Calculated properties

SnMgO2, sheet, +1% biaxial strain in its plane | GGA-PBEsol (remark: doubtful) | hole effective mass (harmonic mean over directions): 1.654 m_0
CrTaSe4, sheet, uniaxial strain of +1.6% parallel to the shortest primitive vector, no Poisson relaxation | optB88-vdW | net spin moment: 0.44 μB per atom
Nb3Mo3PtAl (space group Pmm2), -0.75% biaxial strain in the (100) plane | GGA-PBEsol | a-axis lattice constant: 5.034 angstrom | b-axis length: 5.007 angstrom | cell parameter along the c axis: 5.006 angstrom | calculated density: 10.38 g cm⁻³ | average nearest-neighbour interatomic distance: 2.563 angstrom | minimum first-shell coordination distance d_min of Nb: 2.482 angstrom
HfWO4 (space group P4/mmm) | revTPSS | density of states N(E) averaged over approximately EF ± 0.2 eV: 0.679 states/eV per atom
ZrGeO4 (space group I-4m2) | r2SCAN+rVV10 | C13: 150.9 GPa | C33: 278.7 GPa | C44: 41.84 GPa | ν (Hill average): 0.365 | vL (polycrystal): 7.384 km s⁻¹ | aggregate shear-wave velocity VS: 3.407 km s⁻¹
Li3Zn (space group Fm-3m) | GGA-PBEsol | lowest Γ-point phonon frequency excluding acoustic modes (imaginary reported as negative): 180.9 cm-1
Ca2Co10Bi3 (space group R3m) | GGA-PBE | mean atomic volume: 15.8 Å³/atom
Y3BiO4Se2 (space group Amm2), +0.5% biaxial strain in the (010) plane | r²SCAN | electron band mass: 0.94 m_0
RuCuGa6 (space group P-6m2) | PET-OMat-S (machine-learned potential) (remark: without LO-TO splitting) | top zone-centre optical mode: 219 cm-1
Hf3SnO8 (space group P-1) | GGA-PBEsol | enthalpy of formation: -3.15 eV atom⁻¹
MnFeNi2 (space group Pmmm), strained +2.25% in shear between [001] and [010] | GGA-PBEsol | average nearest-neighbour interatomic distance: 2.454 angstrom | minimum first-shell coordination distance d_min of Fe: 2.460 angstrom | d_max from Fe to its first coordination shell: 2.499 angstrom
VO2 (space group I41/amd) | LDA | density of states N(E) averaged over approximately EF ± 0.2 eV: 0.698 states/eV per atom | spin polarization near the Fermi level: 91.90 % | maximum local spin moment: 0.991 μB